Calculated properties

Compound & System & Functional & Remark & Result \\
\hline
Cl/Ge(001)-(2×1), Cl-covered everywhere but the reaction site & reaction CH3* + H* → CH4(g) (recombinative desorption) at the two atoms of one dimer (Ge-CH3 and Ge-H), 2.56 nm² cell & transition-state theory on r2SCAN+rVV10 & this method missed its lab check on barriers & log10 of the rate constant of crossing the barrier in s⁻¹ (from the start of the path, 300 °C) -6.3; log10 of the rate constant of crossing the barrier in s⁻¹ (from the start of the path, 400 °C) -3.3; log10 of the rate constant of crossing the barrier in s⁻¹ (from the start of the path, 500 °C) -1.1 \\
β-Si3N4(0001) with 6.0 NH2 and 6.0 NH per nm² & etch step (*N)2(*NH)Ge(NH2) + HF(g) + H2O(g) → (*N)2(*NH)GeF + H2O(g) + NH3(g) (HF replacing NH2, with H2O as the proton's relay; Ge in place of the reacting Si atom), 1.50 nm² cell & transition-state theory on rev-vdW-DF2//r2SCAN+rVV10 & r2SCAN+rVV10 missed its lab check on barriers & log10 of the rate constant of crossing the barrier in s⁻¹ (from the adsorbed state, 25 °C) -3.6; log10 of the rate constant of crossing the barrier in s⁻¹ (from the adsorbed state, 250 °C) 3.5; log10 of the rate constant of crossing the barrier in s⁻¹ (from the adsorbed state, 600 °C) 7.2 \\
(10-10) face of AlN with all outermost Al singly NH$_2$-terminated and all outermost N singly H-terminated & reaction N-H* + N-Ti(NH2)3* → (N)2Ti(NH2)2* + NH3 (condensation; following N-H* + TiCl4 → N-TiCl3* + HCl and then N-TiCl3* + NH3 → N-TiCl2(NH2)* + HCl and then N-TiCl2(NH2)* + NH3 → N-TiCl(NH2)2* + HCl and then N-TiCl(NH2)2* + NH3 → N-Ti(NH2)3* + HCl; the grafted Ti is bonded to one NH and one NH2 of the surface), 0.93 nm² cell & transition-state theory on RPBE//r2SCAN+rVV10 & not checked against measurements & log10 of the rate constant of crossing the barrier in s⁻¹ (100 °C) 3.0; log10 of the rate constant of crossing the barrier in s⁻¹ (200 °C) 4.9; log10 of the rate constant of crossing the barrier in s⁻¹ (300 °C) 6.1; log10 of the rate constant of crossing the barrier in s⁻¹ (400 °C) 6.9 \\
hydroxylated wurtzite ZnO(0001), with 5.6 bridging OH per nm² & reaction O-H* + InMe2(dmp) → O-InMe(dmp)* + CH4 (first ligand exchange; dmp = 3-dimethylaminopropyl), 1.08 nm² cell & transition-state theory on r2SCAN+rVV10 & this method missed its lab check on barriers; the polar slab has an unscreened field & log10 of the rate constant of crossing the barrier in s⁻¹ (from an intermediate, 100 °C) 1.3; log10 of the rate constant of crossing the barrier in s⁻¹ (from an intermediate, 200 °C) 3.7; log10 of the rate constant of crossing the barrier in s⁻¹ (from an intermediate, 300 °C) 5.3; log10 of the rate constant of crossing the barrier in s⁻¹ (from an intermediate, 400 °C) 6.5 \\
amorphous Si2N2O with 1.7 NH2, 3.4 OH and 3.4 NH per nm² & etch step (*O)2Si(OH)2 + H2O(g) + H2O(g) → (*O)Si(OH)3 + *OH + H2O(g) (H2O breaking the Si-O back bond, with a second H2O as the proton's relay; once the site has reacted with 1 H2O), at the Si that starts bonded to O at 1.61, O at 1.62, O at 1.64 and O at 1.65 Å, whose 1.65 Å bond breaks, 1.18 nm² cell & transition-state theory on RPBE//r2SCAN+rVV10 & r2SCAN+rVV10 missed its lab check on barriers; a higher saddle may lie on the way; its edge-sharing tetrahedra may be unusually reactive; one patch of a glass that a learned potential made; one site of one small amorphous model; the reference surface relaxed to a lower form; the surface is metastable, as it has a lower form & log10 of the rate constant of crossing the barrier in s⁻¹ (from the adsorbed state, 25 °C) -16.7; log10 of the rate constant of crossing the barrier in s⁻¹ (from the adsorbed state, 250 °C) -4.2; log10 of the rate constant of crossing the barrier in s⁻¹ (from the adsorbed state, 600 °C) 2.5 \\
GaF3(01-12) with one added GaF3 unit & ligand transfer F* + SiCl2(CH3)2 → Cl* + SiFCl(CH3)2, which hands Cl to the added Ga atom (originally bonded to 6 F), 2.01 nm² cell & transition-state theory on rev-vdW-DF2//r2SCAN+rVV10 & r2SCAN+rVV10 missed its lab check on barriers; a bond has opened before the start, over an unknown barrier; a higher saddle may lie on the way; the barrier may be largely the molecule's release from another site & log10 of the rate constant of crossing the barrier in s⁻¹ (from the adsorbed state, 150 °C) -0.5; log10 of the rate constant of crossing the barrier in s⁻¹ (from the adsorbed state, 250 °C) 2.0; log10 of the rate constant of crossing the barrier in s⁻¹ (from the adsorbed state, 350 °C) 3.7 \\
α-cristobalite SiO$_2$(101) surface with 4.9 single silanol groups/nm² & reaction O-WF5* + AcOH → O-WF4(OAc)* + HF (co-reactant's ligand exchange; following O-H* + WF6 → O-WF5* + HF; the grafted W is bonded to one O of the surface), 1.63 nm² cell & transition-state theory on rev-vdW-DF2//r2SCAN+rVV10 & r2SCAN+rVV10 missed its lab check on barriers; a lower path may exist; the products lie above the transition state & log10 of the rate constant of crossing the barrier in s⁻¹ (from the adsorbed state, 300 °C) 2.4; log10 of the rate constant of crossing the barrier in s⁻¹ (from the adsorbed state, 400 °C) 3.7 \\
Si(001) 2×1 surface without co-adsorbates & reaction SiH2Cl* → SiH2* + Cl* (decomposition of an adsorbed fragment; the group's Cl moves to a surface Si atom that is three or more bonds from its site, and its Si atom bonds to a surface Si atom that is two bonds from its site) at the two atoms of one dimer (Si-SiH2Cl and Ge-Cl), 2.36 nm² cell & transition-state theory on rev-vdW-DF2//r2SCAN+rVV10 & r2SCAN+rVV10 missed its lab check on barriers; a state with two lone dangling bonds may have a lower, spin-polarized form; the reference surface relaxed to a lower form & log10 of the rate constant of crossing the barrier in s⁻¹ (400 °C) 8.2 \\
clean GaN(0001) with N adatoms, strained by −1.5% in its plane & reaction 2 N (adatoms) → N2(g) (desorption of a group V dimer) at two adatoms in neighbouring hollows (bare N and bare N), not counting the cost of moving one adatom there from the 2×2 pattern, 1.02 nm² cell & transition-state theory on r2SCAN+rVV10 & not checked against measurements; a spin crossing wasn't calculated; a structure isn't fully relaxed; its electronic state is in doubt; the forward barrier counts from a state in which a bond has already changed; the path was followed in a higher electronic state & log10 of the rate constant of crossing the barrier in s⁻¹ (from an intermediate, 700 °C) -0.7; log10 of the rate constant of crossing the barrier in s⁻¹ (from an intermediate, 900 °C) 1.8; log10 of the rate constant of crossing the barrier in s⁻¹ (from an intermediate, 1100 °C) 3.6 \\
(0001) surface of α-Al$_2$O$_3$, hydroxylated with 15.3 bridging OH per nm² & reaction O-H* + (O)2SiH(NMe2)* → (O)3SiH* + HNMe2 (later ligand exchange; following O-H* + SiH(NMe2)3 → O-SiH(NMe2)2* + HNMe2 and then O-H* + O-SiH(NMe2)2* → (O)2SiH(NMe2)* + HNMe2; the grafted Si is bonded to two O of the surface), 1.37 nm² cell & transition-state theory on RPBE//r2SCAN+rVV10 & r2SCAN+rVV10 missed its lab check on barriers; a higher saddle may lie on the way & log10 of the rate constant of crossing the barrier in s⁻¹ (100 °C) 2.1; log10 of the rate constant of crossing the barrier in s⁻¹ (200 °C) 4.3; log10 of the rate constant of crossing the barrier in s⁻¹ (300 °C) 5.8; log10 of the rate constant of crossing the barrier in s⁻¹ (400 °C) 6.8 \\
H-covered InN(0001)-(2×2) surface with N adatoms & reaction CH3(g) + H* → CH4(g) (abstraction by a radical) at a surface N adatom, 1.30 nm² cell & transition-state theory on rev-vdW-DF2//r2SCAN+rVV10 & r2SCAN+rVV10 missed its lab check on barriers; a higher saddle may lie on the way; an electron probably moves on adsorption; the barrier may be largely the molecule's release from another site; the surface has already gained unpaired spins & log10 of the rate constant of crossing the barrier in s⁻¹ (from the adsorbed state, 400 °C) 7.4; log10 of the rate constant of crossing the barrier in s⁻¹ (from the adsorbed state, 550 °C) 8.5; log10 of the rate constant of crossing the barrier in s⁻¹ (from the adsorbed state, 700 °C) 9.3 \\
hydroxylated monoclinic ZrO$_2$(-111) with 2.3 singly coordinated (terminal) OH, 2.3 bridging OH and 2.3 H$_2$O per nm² & reaction O-H* + InMe3 → O-InMe2* + CH4 (first ligand exchange), 1.33 nm² cell & transition-state theory on ωB97M-V//r2SCAN+rVV10 & r2SCAN+rVV10 missed its lab check on barriers; other bonds change too & log10 of the rate constant of crossing the barrier in s⁻¹ (from the adsorbed state, 100 °C) 4.0; log10 of the rate constant of crossing the barrier in s⁻¹ (from the adsorbed state, 200 °C) 5.9; log10 of the rate constant of crossing the barrier in s⁻¹ (from the adsorbed state, 300 °C) 7.2; log10 of the rate constant of crossing the barrier in s⁻¹ (from the adsorbed state, 400 °C) 8.1 \\
hydroxylated monoclinic HfO2(-111), with 2.3 terminal OH and 2.3 bridging OH per nm² & reaction O-H* + O-Zr(OH)3* → (O)2Zr(OH)2* + H2O (condensation; following O-H* + ZrCl4 → O-ZrCl3* + HCl and then O-ZrCl3* + H2O → O-ZrCl2(OH)* + HCl and then O-ZrCl2(OH)* + H2O → O-ZrCl(OH)2* + HCl and then O-ZrCl(OH)2* + H2O → O-Zr(OH)3* + HCl; the grafted Zr is bonded to two O and one OH of the surface), 1.31 nm² cell & transition-state theory on RPBE//r2SCAN+rVV10 & not checked against measurements; the products lie above the transition state & log10 of the rate constant of crossing the barrier in s⁻¹ (100 °C) -0.7; log10 of the rate constant of crossing the barrier in s⁻¹ (200 °C) 1.9; log10 of the rate constant of crossing the barrier in s⁻¹ (300 °C) 3.5; log10 of the rate constant of crossing the barrier in s⁻¹ (400 °C) 4.7 \\
clean Ge(001)-2×1 & reaction AsH2C(CH3)3(g) → AsHC(CH3)3* + H* (dissociative adsorption; AsHC(CH3)3 goes to the Ge atom and H to the Sn atom) at the two atoms of one dimer (bare Ge and bare Sn), 2.56 nm² cell & transition-state theory on r2SCAN+rVV10 & this method missed its lab check on barriers & log10 of the rate constant of crossing the barrier in s⁻¹ (from the adsorbed state, 300 °C) 5.4; log10 of the rate constant of crossing the barrier in s⁻¹ (from the adsorbed state, 400 °C) 6.4; log10 of the rate constant of crossing the barrier in s⁻¹ (from the adsorbed state, 500 °C) 7.3 \\
(10-10) facet of LaCl$_3$ & ligand transfer Cl* + Sn(acac)2 → acac* + SnCl(acac), which hands acac to a top La atom (originally bonded to 8 Cl), 1.96 nm² cell & transition-state theory on rev-vdW-DF2//r2SCAN+rVV10 & r2SCAN+rVV10 missed its lab check on barriers; the products lie above the transition state & log10 of the rate constant of crossing the barrier in s⁻¹ (from an intermediate, 150 °C) 9.4; log10 of the rate constant of crossing the barrier in s⁻¹ (from an intermediate, 250 °C) 10.0; log10 of the rate constant of crossing the barrier in s⁻¹ (from an intermediate, 350 °C) 10.4 \\
otherwise bare GaAs(110) & reaction CH3* + H* → CH4(g) (recombinative desorption) at two bonded surface atoms (Ga-CH3 and N-H), 1.35 nm² cell & transition-state theory on r2SCAN+rVV10 & this method missed its lab check on barriers & log10 of the rate constant of crossing the barrier in s⁻¹ (400 °C) -1.0; log10 of the rate constant of crossing the barrier in s⁻¹ (550 °C) 1.6; log10 of the rate constant of crossing the barrier in s⁻¹ (700 °C) 3.4 \\